{"compound": "cubic PdFe", "space_group": "Pm-3m", "method": "DFT (PBEsol)", "remark": "not the ground state", "D_calc [g/cm³]": 9.994, "average nearest-neighbour interatomic distance [Å]": 2.597, "cell parameter a [Å]": 2.999, "avg. NN distance at the Pd site (8 neighbors) [Å]": 2.597}
{"compound": "rhombohedral In2NSb", "space_group": "R3m", "method": "DFT (PBEsol)", "D_calc [g/cm³]": 6.483, "average nearest-neighbour interatomic distance [Å]": 2.345, "cell parameter a [Å]": 3.858, "cell parameter along the c axis [Å]": 21.79, "avg. NN distance at the N site (4 neighbors) [Å]": 2.252}
{"compound": "monoclinic LaScSi2O7", "space_group": "C2", "method": "DFT (PBEsol)", "D_calc [g/cm³]": 4.170, "average nearest-neighbour interatomic distance [Å]": 1.744, "cell parameter a [Å]": 6.931, "b lattice parameter [Å]": 8.782, "cell parameter along the c axis [Å]": 4.681, "β angle of the conventional unit cell [deg]": 100.2}
{"compound": "cubic SiMo", "space_group": "Pm-3m", "method": "DFT (PBE)", "D_calc [g/cm³]": 7.283, "average nearest-neighbour interatomic distance [Å]": 2.638, "cell parameter a [Å]": 3.047, "avg. NN distance at the Si site (8 neighbors) [Å]": 2.638}
{"compound": "cubic AuScZn2", "space_group": "Fm-3m", "method": "DFT (PBE)", "D_calc [g/cm³]": 9.369, "average nearest-neighbour interatomic distance [Å]": 2.779, "cell parameter a [Å]": 6.417, "avg. NN distance at the Sc site (8 neighbors) [Å]": 2.779}
{"compound": "rock salt MgS", "method": "DFT (PBE)", "D_calc [g/cm³]": 2.617, "average nearest-neighbour interatomic distance [Å]": 2.615, "cell parameter a [Å]": 5.230, "avg. NN distance at the S site (6 neighbors) [Å]": 2.615, "measured": "density = 2.68 g/cm³ (cubic, 298 K), a = 5.19 Å (NaCl, 298 K)"}
{"compound": "monoclinic OsIrSe4", "space_group": "P2/m", "method": "rVV10", "D_calc [g/cm³]": 9.109, "average nearest-neighbour interatomic distance [Å]": 2.533, "cell parameter a [Å]": 5.311, "b lattice parameter [Å]": 3.694, "cell parameter along the c axis [Å]": 6.489, "β angle of the conventional unit cell [deg]": 90.04}
{"compound": "trigonal InAuB2C2", "space_group": "P-3m1", "method": "rev-vdW-DF2", "D_calc [g/cm³]": 8.553, "average nearest-neighbour interatomic distance [Å]": 2.019, "cell parameter a [Å]": 2.811, "cell parameter along the c axis [Å]": 10.14, "avg. NN distance at the In site (12 neighbors) [Å]": 2.958}
{"compound": "monoclinic SiGe3O8", "space_group": "C2/m", "method": "DFT (PBE)", "D_calc [g/cm³]": 5.540, "average nearest-neighbour interatomic distance [Å]": 1.847, "cell parameter a [Å]": 8.837, "b lattice parameter [Å]": 5.722, "cell parameter along the c axis [Å]": 4.434, "β angle of the conventional unit cell [deg]": 90.15}
{"compound": "tetragonal SnS2", "space_group": "P4_2/nmc", "method": "PBE+D3(BJ)", "D_calc [g/cm³]": 3.985, "average nearest-neighbour interatomic distance [Å]": 2.431, "cell parameter a [Å]": 3.772, "cell parameter along the c axis [Å]": 10.71, "avg. NN distance at the Sn site (4 neighbors) [Å]": 2.431, "measured": "SnS2 (hexagonal, P-3m1): density = 4.5 g/cm³"}
{"compound": "orthorhombic InGaS2", "space_group": "Pmn2_1", "method": "DFT (PBEsol)", "D_calc [g/cm³]": 4.850, "average nearest-neighbour interatomic distance [Å]": 2.382, "cell parameter a [Å]": 3.772, "b lattice parameter [Å]": 4.442, "cell parameter along the c axis [Å]": 10.16, "avg. NN distance at the S site (3 neighbors) [Å]": 2.451}
{"compound": "α-quartz GeO2", "method": "DFT (PBE)", "D_calc [g/cm³]": 4.031, "average nearest-neighbour interatomic distance [Å]": 1.766, "cell parameter a [Å]": 5.089, "cell parameter along the c axis [Å]": 5.766, "minimum nearest-neighbour distance for Ge [Å]": 1.766, "measured": "density = 4.2797 g/cm³ (quartz form, X-ray), a = 4.987, c = 5.652 Å (α-quartz type, 299 K)"}
{"compound": "monoclinic Mg2Zn2Se3Te", "space_group": "Pm", "method": "DFT (PBEsol)", "D_calc [g/cm³]": 4.399, "average nearest-neighbour interatomic distance [Å]": 2.494, "cell parameter a [Å]": 6.813, "b lattice parameter [Å]": 4.176, "cell parameter along the c axis [Å]": 7.218, "β angle of the conventional unit cell [deg]": 90.00}
{"compound": "rhombohedral ZrTi2Ta2N5", "space_group": "R3m", "method": "DFT (r2SCAN)", "D_calc [g/cm³]": 9.790, "average nearest-neighbour interatomic distance [Å]": 2.171, "cell parameter a [Å]": 3.087, "cell parameter along the c axis [Å]": 38.15, "avg. NN distance at the Ta site (6 neighbors) [Å]": 2.194}
{"compound": "orthorhombic Ag3Co", "space_group": "Imm2", "method": "DFT (PBEsol)", "D_calc [g/cm³]": 10.44, "average nearest-neighbour interatomic distance [Å]": 2.722, "cell parameter a [Å]": 2.737, "b lattice parameter [Å]": 9.178, "cell parameter along the c axis [Å]": 4.842, "avg. NN distance at the Ag site (12 neighbors) [Å]": 2.787}
{"compound": "AuAgZn2", "space_group": "P4/mmm", "method": "DFT (PBEsol)", "D_calc [g/cm³]": 11.89, "average nearest-neighbour interatomic distance [Å]": 2.711, "cell parameter a [Å]": 4.257, "cell parameter along the c axis [Å]": 3.357, "avg. NN distance at the Zn site (12 neighbors) [Å]": 2.810}